cubic Ca₄Co (Pm3̄m, No. 221); HSE06; atomic volume 34.0 A^3/atom